## C3H9ClSi (P21/m), biaxial ε_∥ = +1%, (100) plane
HSE06+D3 results
CBM effective mass: 0.55 m₀

## O4Os (I-42m)
rev-vdW-DF2 results
CBM effective mass: 1.92 m₀

## B3FO9Sr5 (Cm)
GGA-PBEsol results
CBM effective mass: 0.50 m₀

## BaSrAg2P2 (P-3m1)
MS2 results
remark: doubtful: the gap is so narrow that the bands may be inverted
CBM effective mass: 0.99 m₀

## Zn2HfGeO6 (R3)
r²SCAN results
CBM effective mass: 0.34 m₀

## AuK3Na2O2Te (P-4m2), biaxial ε_∥ = +1%, (001) plane
HLE17 results
CBM effective mass: 0.66 m₀

## Cl5Sb (P21/c), P = 4 GPa
LDA results
CBM effective mass: 1.64 m₀

## Cd2InLiSe4 (I-42m), biaxial ε_∥ = -1.5%, (001) plane
HSE06 results
CBM effective mass: 0.17 m₀

## O7Sr2Ta2 (Cmc21), biaxial ε_∥ = +2%, (001) plane
r²SCAN results
CBM effective mass: 0.80 m₀

## Ba2MnS3 (Pnma), constrained to the Ba2ZnS3 lattice
GGA-PBEsol results
CBM effective mass: 1.27 m₀

## Y2SeO6 (I-42m)
GGA-PBEsol results
CBM effective mass: 0.74 m₀

## BaMnO3 (P-3m1)
r²SCAN results
remark: not the ground state; doubtful
CBM effective mass: 1.95 m₀